Relaxed structures from a DFT study of TiCpCl3 adsorbed on Al-terminated Al3Ti(110) precovered with 5.0 C2H5 per nm²

They can include metastable forms and reference structures, such as a clean host or a free molecule. Learned potentials proposed many of the starting structures, and made any amorphous part.

A slab (Al66C19Cl3H40Ti19), relaxed in rev-vdW-DF2 with the first 48 atoms held:
147
Lattice="10.842 0 0 -2.7105 12.9145 0 0 0 30" pbc="T T F"
Al 1.355 2.152 6
Al 4.066 2.152 6
Al 6.776 2.152 6
Al 9.487 2.152 6
Al -1.355 6.457 6
Al 1.355 6.457 6
Al 4.066 6.457 6
Al 6.776 6.457 6
Al -1.355 10.762 6
Al 1.355 10.762 6
Al 4.066 10.762 6
Al 6.776 10.762 6
Al 0 0 7.355
Ti 2.711 0 7.355
Al 5.421 0 7.355
Ti 8.132 0 7.355
Ti 0 4.305 7.355
Al 2.71 4.305 7.355
Ti 5.421 4.305 7.355
Al 8.132 4.305 7.355
Al 0 8.61 7.355
Ti 2.711 8.61 7.355
Al 5.421 8.61 7.355
Ti 8.131 8.61 7.355
Al 1.355 2.152 8.71
Al 4.066 2.152 8.71
Al 6.776 2.152 8.71
Al 9.487 2.152 8.71
Al -1.355 6.457 8.71
Al 1.355 6.457 8.71
Al 4.066 6.457 8.71
Al 6.776 6.457 8.71
Al -1.355 10.762 8.71
Al 1.355 10.762 8.71
Al 4.066 10.762 8.71
Al 6.776 10.762 8.71
Ti 0 0 10.066
Al 2.711 0 10.066
Ti 5.421 0 10.066
Al 8.132 0 10.066
Al 0 4.305 10.066
Ti 2.71 4.305 10.066
Al 5.421 4.305 10.066
Ti 8.132 4.305 10.066
Ti 0 8.61 10.066
Al 2.711 8.61 10.066
Ti 5.421 8.61 10.066
Al 8.131 8.61 10.066
Al 6.772 2.148 11.329
Al 1.352 2.15 11.329
Al 6.778 6.47 11.33
Al -1.366 10.761 11.285
Al 1.382 6.452 11.379
Al 4.107 6.474 11.441
Al 4.042 10.78 11.431
Al 6.775 10.78 11.448
Al 4.066 2.136 11.486
Al 9.486 2.152 11.488
Al -1.345 6.447 11.475
Al 1.321 10.739 11.459
Ti 8.1 0.001 12.724
Ti 5.463 4.264 12.721
Ti 2.709 8.606 12.738
Ti 8.132 8.62 12.713
Ti -0.046 12.897 12.736
Ti 0.047 4.308 12.776
Al 10.796 0.025 12.921
Al -0.004 8.542 12.932
Al 5.422 8.736 12.94
Al 2.779 4.296 13.02
Al 8.178 4.308 13.047
Al 2.661 12.848 12.987
Al -1.375 10.744 13.845
Al 6.781 2.121 13.922
Al 1.361 2.164 13.924
Al 6.749 6.521 13.94
Al 1.403 6.466 14.049
Al 4.099 6.513 14.13
Al 4.048 10.754 14.247
Al 4.075 2.121 14.347
Al -1.357 6.471 14.326
Al 1.289 10.676 14.283
Al 6.812 10.796 14.29
Al 9.494 2.115 14.353
C 5.38 6.601 15.83
H 6.348 7.158 15.898
H 6.043 4.535 16.074
H -0.047 9.466 16.084
C 0.75 10.224 16.202
C 3.92 11.188 16.235
C 9.529 1.662 16.331
C 9.262 6.466 16.348
H 4.719 7.338 16.326
C 7.347 10.976 16.254
H 8.124 11.763 16.255
H 9.084 0.655 16.391
C 3.937 2.053 16.368
H 8.492 4.429 16.429
H 8.707 9.263 16.384
H 2.923 11.63 16.386
H 4.632 12.01 16.418
H 0.765 0.994 16.514
H 3.203 1.266 16.602
C 5.473 5.299 16.626
H 8.334 6.986 16.631
H 1.599 9.681 16.645
H 3.458 3.003 16.666
H -0.606 4.547 16.714
H -0.526 11.948 16.663
H 8.825 2.336 16.846
H 4.473 4.883 16.812
H -0.752 7.065 16.762
H 6.508 11.403 16.825
H 5.666 0.835 16.938
H 5.998 2.572 16.94
C 9.273 5.045 16.903
Cl 1.947 6.619 16.924
C 7.88 9.724 16.948
C 0.055 1.678 17.014
H 0.516 2.68 17.004
H 3.464 9.19 17.015
H 7.104 8.948 17.051
C 0.285 11.356 17.119
C 5.224 1.818 17.162
H 5.163 9.636 17.151
C 4.142 10.036 17.211
H 1.101 12.059 17.346
H 5.957 5.451 17.604
H 9.084 5 17.992
H 8.252 9.941 17.965
H 0.002 1.358 18.07
H -0.097 10.983 18.087
H 5.045 1.856 18.251
H 0.171 8.602 18.326
H 3.983 10.347 18.26
Ti 2.2 6.481 19.191
C 0.49 8.132 19.252
H -0.818 6.321 19.363
Cl 2.154 4.269 19.491
Cl 4.339 7.077 19.488
C -0.034 6.932 19.802
H 2.184 9.433 19.906
C 1.544 8.573 20.087
C 0.689 6.641 20.989
C 1.669 7.65 21.162
H 0.548 5.77 21.622
H 2.417 7.69 21.95

A slab (Al66C19Cl3H40Ti19), relaxed in rev-vdW-DF2 with the first 48 atoms held:
147
Lattice="10.842 0 0 -2.7105 12.9145 0 0 0 30" pbc="T T F"
Al 1.355 2.152 6
Al 4.066 2.152 6
Al 6.776 2.152 6
Al 9.487 2.152 6
Al -1.355 6.457 6
Al 1.355 6.457 6
Al 4.066 6.457 6
Al 6.776 6.457 6
Al -1.355 10.762 6
Al 1.355 10.762 6
Al 4.066 10.762 6
Al 6.776 10.762 6
Al 0 0 7.355
Ti 2.711 0 7.355
Al 5.421 0 7.355
Ti 8.132 0 7.355
Ti 0 4.305 7.355
Al 2.71 4.305 7.355
Ti 5.421 4.305 7.355
Al 8.132 4.305 7.355
Al 0 8.61 7.355
Ti 2.711 8.61 7.355
Al 5.421 8.61 7.355
Ti 8.131 8.61 7.355
Al 1.355 2.152 8.71
Al 4.066 2.152 8.71
Al 6.776 2.152 8.71
Al 9.487 2.152 8.71
Al -1.355 6.457 8.71
Al 1.355 6.457 8.71
Al 4.066 6.457 8.71
Al 6.776 6.457 8.71
Al -1.355 10.762 8.71
Al 1.355 10.762 8.71
Al 4.066 10.762 8.71
Al 6.776 10.762 8.71
Ti 0 0 10.066
Al 2.711 0 10.066
Ti 5.421 0 10.066
Al 8.132 0 10.066
Al 0 4.305 10.066
Ti 2.71 4.305 10.066
Al 5.421 4.305 10.066
Ti 8.132 4.305 10.066
Ti 0 8.61 10.066
Al 2.711 8.61 10.066
Ti 5.421 8.61 10.066
Al 8.131 8.61 10.066
Al 1.365 2.151 11.324
Al 6.781 2.151 11.323
Al 1.379 6.456 11.331
Al 6.798 6.457 11.324
Al -1.369 10.759 11.286
Al 4.041 10.779 11.445
Al 4.078 2.144 11.488
Al 9.494 2.158 11.47
Al -1.334 6.451 11.476
Al 4.097 6.47 11.491
Al 1.318 10.744 11.465
Al 6.771 10.772 11.466
Ti 2.67 -0.001 12.737
Ti 8.107 0.023 12.73
Ti 0.061 4.301 12.739
Ti 5.482 4.304 12.734
Ti 8.135 8.606 12.734
Ti 2.698 8.607 12.75
Al 10.798 0.037 12.94
Al -0.011 8.567 12.932
Al 2.783 4.316 12.967
Al 8.198 4.303 12.982
Al 2.664 12.871 12.99
Al 5.407 8.691 13.054
Al -1.379 10.755 13.849
Al 6.785 2.137 13.917
Al 1.38 2.158 13.917
Al 1.385 6.477 13.933
Al 6.796 6.487 13.913
Al 4.046 10.792 14.249
Al 9.5 2.143 14.33
Al 4.078 2.177 14.345
Al -1.328 6.413 14.335
Al 4.091 6.442 14.342
Al 1.291 10.704 14.282
Al 6.803 10.835 14.286
H -0.179 9.597 16.074
C 0.651 10.319 16.188
C 3.856 11.209 16.234
C 7.303 10.966 16.258
H 8.102 11.73 16.317
C 9.554 2.083 16.35
C 4.114 2.29 16.364
C 4.109 6.247 16.36
C 9.516 6.252 16.357
H 8.608 9.208 16.39
H 2.876 11.69 16.386
H 4.595 11.991 16.479
H -0.51 12.154 16.532
H 9.115 1.111 16.642
H 3.487 3.163 16.62
H 6.033 3.316 16.633
H 7.796 4.911 16.578
H 4.713 5.35 16.581
H -0.562 5.496 16.61
H 0.79 1.482 16.737
H 8.844 2.85 16.706
H 0.542 3.24 16.693
H 2.161 5.285 16.654
H 1.45 9.749 16.69
H 3.587 1.406 16.759
H 6.137 1.545 16.782
H 7.395 6.627 16.78
H 4.677 7.106 16.758
H -0.961 7.21 16.768
H 3.38 9.145 16.802
H 6.443 11.399 16.793
H 2.125 7.048 16.858
H 6.96 8.908 16.927
C 7.759 9.666 16.923
C 0.08 2.287 17.004
C 5.5 2.421 17.001
C 8.171 5.867 16.979
C 2.739 6.147 17.034
H 5.039 9.614 17.145
C 4.005 9.986 17.139
C 0.212 11.502 17.055
H 1.065 12.137 17.338
H 8.073 9.819 17.971
H -0.265 11.166 17.992
H 0.018 2.312 18.107
H 5.452 2.502 18.1
H 8.234 5.753 18.075
H 2.819 6.019 18.128
H 3.718 10.208 18.182
H 9.994 0.053 18.517
H 5.75 10.887 19.27
C 7.101 12.646 19.539
Cl 3.436 12.75 19.626
Cl 8.266 2.622 19.755
C 6.292 11.553 19.935
C 10.299 0.366 20.714
Ti 7.942 0.625 20.689
H 0.077 1.258 20.744
C 6.262 11.522 21.353
C 7.074 12.584 21.833
H 5.684 10.835 21.966
Cl 7.162 1.099 22.721
H 7.23 12.845 22.876

A slab (Al66C19Cl3H40Ti19), relaxed in rev-vdW-DF2 with the first 48 atoms held:
147
Lattice="10.842 0 0 -2.7105 12.9145 0 0 0 30" pbc="T T F"
Al 1.355 2.152 6
Al 4.066 2.152 6
Al 6.776 2.152 6
Al 9.487 2.152 6
Al -1.355 6.457 6
Al 1.355 6.457 6
Al 4.066 6.457 6
Al 6.776 6.457 6
Al -1.355 10.762 6
Al 1.355 10.762 6
Al 4.066 10.762 6
Al 6.776 10.762 6
Al 0 0 7.355
Ti 2.711 0 7.355
Al 5.421 0 7.355
Ti 8.132 0 7.355
Ti 0 4.305 7.355
Al 2.71 4.305 7.355
Ti 5.421 4.305 7.355
Al 8.132 4.305 7.355
Al 0 8.61 7.355
Ti 2.711 8.61 7.355
Al 5.421 8.61 7.355
Ti 8.131 8.61 7.355
Al 1.355 2.152 8.71
Al 4.066 2.152 8.71
Al 6.776 2.152 8.71
Al 9.487 2.152 8.71
Al -1.355 6.457 8.71
Al 1.355 6.457 8.71
Al 4.066 6.457 8.71
Al 6.776 6.457 8.71
Al -1.355 10.762 8.71
Al 1.355 10.762 8.71
Al 4.066 10.762 8.71
Al 6.776 10.762 8.71
Ti 0 0 10.066
Al 2.711 0 10.066
Ti 5.421 0 10.066
Al 8.132 0 10.066
Al 0 4.305 10.066
Ti 2.71 4.305 10.066
Al 5.421 4.305 10.066
Ti 8.132 4.305 10.066
Ti 0 8.61 10.066
Al 2.711 8.61 10.066
Ti 5.421 8.61 10.066
Al 8.131 8.61 10.066
Al 1.371 2.151 11.323
Al 6.791 2.155 11.327
Al 1.368 6.457 11.324
Al 6.785 6.456 11.324
Al 1.338 10.765 11.289
Al 6.752 10.756 11.442
Al 9.513 2.137 11.489
Al 4.081 2.157 11.472
Al -1.347 6.446 11.474
Al 4.081 6.47 11.496
Al -1.361 10.753 11.464
Al 4.024 10.788 11.464
Ti 2.709 0.003 12.736
Ti 8.111 0.015 12.731
Ti 0.053 4.295 12.744
Ti 5.477 4.307 12.736
Ti 2.668 8.616 12.742
Ti 8.104 8.599 12.735
Al 5.404 0.05 12.925
Al -0.047 8.568 12.938
Al 2.773 4.309 12.968
Al 8.196 4.316 12.99
Al 5.374 8.686 13.035
Al 8.121 12.843 13.004
Al 1.374 2.135 13.917
Al 6.805 2.151 13.925
Al 1.364 6.463 13.923
Al 6.768 6.492 13.911
Al 1.328 10.766 13.858
Al 9.507 2.143 14.345
Al 4.089 2.201 14.339
Al -1.352 6.459 14.335
Al -1.338 10.648 14.284
Al 3.994 10.82 14.266
Al 6.752 10.801 14.266
Al 4.073 6.428 14.352
H 2.45 11.928 16.02
C 3.381 11.342 16.149
H 0.159 9.814 16.227
C -0.758 10.433 16.23
C 6.745 10.661 16.299
C 9.598 1.907 16.356
C 4.117 2.294 16.363
H 8.077 4.563 16.352
C 3.958 6.245 16.369
C 9.439 6.279 16.355
H 5.826 8.677 16.385
H 9.487 0.819 16.524
H 2.097 5.088 16.511
H 7.585 8.645 16.488
H 4.112 12.073 16.538
H 0.255 12.346 16.526
H 3.461 3.145 16.622
H 4.638 5.421 16.648
H 0.93 1.957 16.662
H 5.998 3.379 16.666
H -0.484 5.754 16.665
H 7.278 6.099 16.724
H 1.877 6.842 16.721
H 2.469 9.435 16.73
H -1.515 9.805 16.729
H 5.889 11.232 16.683
H 7.642 11.176 16.675
H 3.615 1.394 16.754
H 6.156 1.612 16.796
H 8.695 2.373 16.787
H 4.385 7.164 16.806
H -1.335 7.293 16.79
C 6.694 9.217 16.797
H 0.132 3.524 16.901
C 8.212 5.525 16.872
C 2.558 5.998 16.935
C 0.012 2.439 17.049
C 5.49 2.465 17.017
C -0.515 11.724 17.011
C 3.147 10.203 17.142
H -1.422 12.347 17.079
H 4.083 9.691 17.408
H 8.288 5.291 17.95
H 6.618 9.162 17.898
H 2.56 5.874 18.032
H -0.171 11.523 18.042
H 0 2.256 18.138
H 5.421 2.534 18.118
H 2.694 10.565 18.08
H 7.993 7.404 18.827
Cl 0.69 8.524 19.111
H -1.936 9.802 19.641
Cl -0.247 5.249 19.889
C 8.216 7.686 19.852
C 8.702 8.948 20.281
Ti -0.426 7.344 20.635
H 7.82 5.797 20.981
C 8.13 6.838 20.988
C 8.939 8.873 21.675
C 8.581 7.568 22.113
H -1.475 9.656 22.296
Cl 0.898 7.402 22.427
H 8.685 7.187 23.125

A slab (Al66C19Cl3H40Ti19), relaxed in rev-vdW-DF2 with the first 48 atoms held:
147
Lattice="10.842 0 0 -2.7105 12.9145 0 0 0 30" pbc="T T F"
Al 1.355 2.152 6
Al 4.066 2.152 6
Al 6.776 2.152 6
Al 9.487 2.152 6
Al -1.355 6.457 6
Al 1.355 6.457 6
Al 4.066 6.457 6
Al 6.776 6.457 6
Al -1.355 10.762 6
Al 1.355 10.762 6
Al 4.066 10.762 6
Al 6.776 10.762 6
Al 0 0 7.355
Ti 2.711 0 7.355
Al 5.421 0 7.355
Ti 8.132 0 7.355
Ti 0 4.305 7.355
Al 2.71 4.305 7.355
Ti 5.421 4.305 7.355
Al 8.132 4.305 7.355
Al 0 8.61 7.355
Ti 2.711 8.61 7.355
Al 5.421 8.61 7.355
Ti 8.131 8.61 7.355
Al 1.355 2.152 8.71
Al 4.066 2.152 8.71
Al 6.776 2.152 8.71
Al 9.487 2.152 8.71
Al -1.355 6.457 8.71
Al 1.355 6.457 8.71
Al 4.066 6.457 8.71
Al 6.776 6.457 8.71
Al -1.355 10.762 8.71
Al 1.355 10.762 8.71
Al 4.066 10.762 8.71
Al 6.776 10.762 8.71
Ti 0 0 10.066
Al 2.711 0 10.066
Ti 5.421 0 10.066
Al 8.132 0 10.066
Al 0 4.305 10.066
Ti 2.71 4.305 10.066
Al 5.421 4.305 10.066
Ti 8.132 4.305 10.066
Ti 0 8.61 10.066
Al 2.711 8.61 10.066
Ti 5.421 8.61 10.066
Al 8.131 8.61 10.066
Al 1.37 2.151 11.325
Al 6.791 2.155 11.327
Al 1.368 6.456 11.323
Al 6.785 6.456 11.323
Al 1.338 10.765 11.29
Al 6.751 10.756 11.442
Al 9.513 2.137 11.49
Al 4.081 2.156 11.472
Al -1.347 6.445 11.474
Al 4.08 6.469 11.496
Al -1.362 10.752 11.465
Al 4.024 10.788 11.464
Ti 2.708 0.001 12.737
Ti 8.111 0.015 12.732
Ti 0.053 4.295 12.744
Ti 5.477 4.307 12.736
Ti 2.668 8.616 12.742
Ti 8.104 8.597 12.734
Al 5.404 0.05 12.922
Al -0.047 8.569 12.939
Al 2.772 4.308 12.967
Al 8.196 4.317 12.988
Al 5.374 8.685 13.032
Al 8.12 12.841 13.01
Al 1.373 2.134 13.919
Al 6.804 2.152 13.924
Al 1.362 6.464 13.923
Al 6.766 6.493 13.91
Al 1.33 10.767 13.86
Al 9.507 2.146 14.348
Al 4.088 2.198 14.337
Al -1.353 6.462 14.337
Al -1.333 10.651 14.287
Al 3.998 10.822 14.263
Al 6.754 10.796 14.269
Al 4.072 6.424 14.351
H 2.443 11.922 16.013
C 3.373 11.334 16.145
H 0.129 9.76 16.232
C -0.781 10.39 16.235
H 8.022 4.576 16.313
H 5.796 8.647 16.342
C 6.726 10.627 16.301
C 9.576 1.913 16.361
C 4.126 2.251 16.362
C 3.944 6.216 16.366
C 9.423 6.261 16.356
H 9.436 0.83 16.532
H 2.117 5 16.462
H 7.552 8.604 16.478
H 4.103 12.061 16.544
H 3.455 3.081 16.647
H 4.647 5.41 16.641
H 0.255 12.277 16.603
H 3.645 1.331 16.731
H 0.906 1.914 16.686
H 5.986 3.367 16.682
H -0.513 5.713 16.661
H 7.257 6.122 16.716
H 1.843 6.743 16.705
H 2.454 9.424 16.705
H -1.556 9.758 16.7
H 7.624 11.13 16.691
H 5.871 11.2 16.686
H 6.182 1.601 16.76
H 8.682 2.404 16.783
H 4.334 7.143 16.82
H -1.336 7.266 16.807
C 6.659 9.176 16.779
H 0.142 3.499 16.919
C 8.178 5.524 16.854
C 2.546 5.914 16.91
C 5.5 2.433 17.011
C -0.004 2.416 17.065
C 3.129 10.188 17.127
C -0.538 11.659 17.052
H -1.436 12.296 17.11
H 4.062 9.673 17.399
H 8.247 5.264 17.925
H 6.562 9.103 17.877
H 2.54 5.77 18.004
H 5.439 2.468 18.113
H 2.669 10.545 18.064
H -0.224 11.43 18.087
H -0.031 2.235 18.154
H 7.799 7.126 19.076
Cl 0.794 8.434 19.078
H -1.944 9.585 19.076
Cl -0.479 5.292 19.972
C 8.14 7.674 19.95
C 8.72 8.966 19.95
Ti -0.447 7.424 20.626
C 8.137 7.194 21.289
C -1.751 9.28 21.284
H 7.795 6.214 21.61
H -1.23 10.178 21.607
C 8.717 8.188 22.112
Cl 0.873 7.419 22.423
H 8.897 8.109 23.18

A slab (Al66C19Cl3H40Ti19), relaxed in rev-vdW-DF2 with the first 48 atoms held:
147
Lattice="10.842 0 0 -2.7105 12.9145 0 0 0 30" pbc="T T F"
Al 1.355 2.152 6
Al 4.066 2.152 6
Al 6.776 2.152 6
Al 9.487 2.152 6
Al -1.355 6.457 6
Al 1.355 6.457 6
Al 4.066 6.457 6
Al 6.776 6.457 6
Al -1.355 10.762 6
Al 1.355 10.762 6
Al 4.066 10.762 6
Al 6.776 10.762 6
Al 0 0 7.355
Ti 2.711 0 7.355
Al 5.421 0 7.355
Ti 8.132 0 7.355
Ti 0 4.305 7.355
Al 2.71 4.305 7.355
Ti 5.421 4.305 7.355
Al 8.132 4.305 7.355
Al 0 8.61 7.355
Ti 2.711 8.61 7.355
Al 5.421 8.61 7.355
Ti 8.131 8.61 7.355
Al 1.355 2.152 8.71
Al 4.066 2.152 8.71
Al 6.776 2.152 8.71
Al 9.487 2.152 8.71
Al -1.355 6.457 8.71
Al 1.355 6.457 8.71
Al 4.066 6.457 8.71
Al 6.776 6.457 8.71
Al -1.355 10.762 8.71
Al 1.355 10.762 8.71
Al 4.066 10.762 8.71
Al 6.776 10.762 8.71
Ti 0 0 10.066
Al 2.711 0 10.066
Ti 5.421 0 10.066
Al 8.132 0 10.066
Al 0 4.305 10.066
Ti 2.71 4.305 10.066
Al 5.421 4.305 10.066
Ti 8.132 4.305 10.066
Ti 0 8.61 10.066
Al 2.711 8.61 10.066
Ti 5.421 8.61 10.066
Al 8.131 8.61 10.066
Al 6.772 2.148 11.329
Al 1.352 2.151 11.329
Al 6.779 6.47 11.33
Al -1.366 10.761 11.285
Al 1.382 6.452 11.379
Al 4.107 6.474 11.441
Al 4.042 10.78 11.431
Al 6.775 10.78 11.448
Al 4.067 2.136 11.486
Al 9.486 2.152 11.488
Al -1.345 6.447 11.475
Al 1.321 10.739 11.459
Ti 8.101 0.001 12.724
Ti 5.464 4.264 12.72
Ti 2.709 8.606 12.738
Ti 8.132 8.62 12.713
Ti -0.046 12.897 12.737
Ti 0.048 4.308 12.776
Al 10.796 0.025 12.921
Al -0.003 8.542 12.932
Al 5.422 8.736 12.94
Al 2.779 4.296 13.02
Al 8.178 4.308 13.048
Al 2.661 12.849 12.987
Al -1.374 10.744 13.844
Al 6.781 2.121 13.922
Al 1.362 2.164 13.924
Al 6.749 6.521 13.94
Al 1.403 6.466 14.048
Al 4.099 6.513 14.13
Al 4.049 10.754 14.247
Al 4.076 2.122 14.347
Al -1.357 6.471 14.326
Al 1.29 10.676 14.284
Al 6.813 10.796 14.29
Al 9.495 2.115 14.353
C 5.381 6.602 15.83
H 6.348 7.162 15.897
H 6.048 4.538 16.075
H -0.046 9.468 16.086
C 0.752 10.226 16.203
C 3.922 11.191 16.235
C 9.53 1.66 16.33
C 9.265 6.465 16.349
H 4.719 7.339 16.325
C 7.349 10.975 16.253
H 8.127 11.76 16.254
H 9.084 0.654 16.389
C 3.937 2.055 16.368
H 8.502 4.426 16.433
H 8.706 9.258 16.38
H 2.925 11.633 16.386
H 4.635 12.013 16.416
H 0.765 0.993 16.513
H 3.202 1.269 16.604
C 5.477 5.301 16.627
H 8.335 6.982 16.633
H 1.601 9.682 16.645
H 3.458 3.007 16.665
H -0.596 4.55 16.713
H -0.523 11.95 16.664
H 8.825 2.333 16.846
H 4.478 4.883 16.813
H -0.751 7.068 16.761
H 6.511 11.402 16.825
H 5.664 0.837 16.941
H 5.998 2.573 16.939
C 9.281 5.045 16.904
Cl 1.949 6.622 16.926
C 7.882 9.721 16.946
C 0.055 1.676 17.014
H 0.516 2.678 17.006
H 3.465 9.194 17.019
H 7.104 8.947 17.052
C 0.288 11.358 17.119
C 5.223 1.821 17.163
H 5.166 9.639 17.15
C 4.145 10.039 17.212
H 1.104 12.062 17.345
H 5.962 5.454 17.604
H 9.097 5 17.994
H 8.258 9.938 17.962
H 0.002 1.353 18.069
H -0.094 10.986 18.088
H 5.044 1.862 18.252
H 0.17 8.601 18.327
H 3.989 10.352 18.261
Ti 2.205 6.486 19.193
C 0.492 8.134 19.254
H -0.812 6.32 19.375
Cl 2.159 4.274 19.494
Cl 4.345 7.081 19.488
C -0.027 6.935 19.809
H 2.186 9.44 19.899
C 1.549 8.579 20.084
C 0.699 6.649 20.995
C 1.678 7.661 21.162
H 0.562 5.78 21.632
H 2.428 7.704 21.947
